r2SCAN on HSE06 geometries gives the F_O-Ba_Hf associate in m-hafnium oxide (charge 0, spin 1/2, on the O site with 3 Hf at a mean 2.08 Å, about C1 symmetry, nucleus: Hf with 7 O at 2.00 to 2.76 Å, 2.76 Å from the atom with the most spin) (remark: this charge is never the stable one; the isotropic part lacks core polarization) an isotropic component of the ¹⁷⁷Hf hyperfine tensor of -14.5 MHz and a dipolar ¹⁷⁷Hf hyperfine coupling constant T (A∥ = a_iso + 2T) of 0.30 MHz.
HSE06 predicts that the V_O-Y_Hf associate in ordered Hf0.5Zr0.5O2 (Pc) (polar orthorhombic phase, Hf and Zr in alternate (001) planes, charge 0, spin 1/2, on the O site with 2 Hf and 1 Zr at a mean 2.11 Å, about C1 symmetry, nucleus: Hf with 6 O at 2.02 to 2.22 Å, 3.6 Å from the atom with the most spin) (remark: the isotropic part lacks core polarization) has an isotropic component of the ¹⁷⁷Hf hyperfine tensor of 54.1 MHz and a dipolar ¹⁷⁷Hf hyperfine coupling constant T (A∥ = a_iso + 2T) of 7.90 MHz.